Simulation summary

Compound, Symmetry, Case, Method, Remark, Result
Sc2RuAl3, "P6_3/mmc, No. 194", dilute Sn impurity, r2SCAN, it replaces Al, E_sol at the solubility limit 0.62 eV; misfit volume ΔV 6.2 Å³ per solute atom
InNbTeO5(TeO3), "Pca2_1, No. 29", "neutral Vac_{O} defect, Wyckoff 4a, (x, y, z) = (0.19, 0.16, 0.99), O-rich chemical potentials", r2SCAN, -, ΔE_f 3.2 eV
(100)-oriented C4H14F2N2O10P2U2 surface, "P-1, No. 2", "top layer O, then a half layer of F and H, from the bulk band edges", HSE06, -, IP 8.5 eV
rutile tin(IV) oxide, "P4_2/mnm, No. 136", Zn_{Sn}-H_{i}, HSE06, the host may rearrange around Zn_Sn–H_i(+1); shallow levels aren't counted, highest stable charge state q_max 1 e
InPS4, "I-4, No. 82", Zn_{In} defect, r²SCAN with HSE06 band edges, -, no-phonon line energy for electron trapping by the defect in charge state 0 2.75 eV; relaxation energy for electron capture in charge state 0 0.75 eV; mean phonon energy of the q → q − 1 electron-capture transition with q = 0 34 meV; lower bound to the Huang-Rhys S factor for electron capture at a centre in charge state 0 22.2; classical electron capture barrier for charge state 0 1.34 eV; peak emission energy E_em for electron capture at charge 0 (if radiative) 2.00 eV
(010)-oriented ZnInF3 surface, "Cmcm, No. 63", "top layer In, then 2 F, from the bulk band edges", HSE06, -, electron affinity (EA) 3.9 eV
Zn0.1Mg0.9WO4, "P2/c, No. 13", random solid solution, r2SCAN, -, formation energy from the elements -2.6 eV/atom
NdBi2O4Br, "P4/mmm, No. 123", "Vac_{Bi} defect, in the growth regime where the defect forms most readily", r²SCAN with HSE06 band edges, -, formation energy in the +1 charge state with the Fermi level at the valence band maximum 3.24 eV; formation energy in the 0 charge state with the Fermi level at the valence band maximum 4.18 eV; formation energy in the -3 charge state with the Fermi level at the valence band maximum 7.01 eV
BaCaZnP2, "Cmc2_1, No. 36", Vac_{Ca} defect, HSE06, further charges may be stable, (2+/0) level relative to the valence band maximum 0.16 eV; (2+/0) level's depth below the conduction band minimum 1.03 eV; (0/2−) level relative to the valence band maximum 0.25 eV; (0/2−) level's depth below the conduction band minimum 0.94 eV
(010)-oriented La3Ag4Si2 surface, "C2/m, No. 12", "top layer La3Ag4Si2, then La3Ag4Si2", r2SCAN, -, isotropic part of the surface stress tensor (positive for tension) 1.2 N/m
Hf0.25Ti0.75, "P6_3/mmc, No. 194", random solid solution, r2SCAN, -, enthalpy of mixing 29.5 meV/atom; solid-solution interaction parameter W 0.157 eV per shared site; D_calc 7.19 g cm⁻³; V/V_Vegard − 1 0.6 %
Ba0.75Sr0.25WO4, "I4_1/a, No. 88", random solid solution, r2SCAN, -, average Sr–O bond length 2.65 Å; average Ba–O bond length 2.75 Å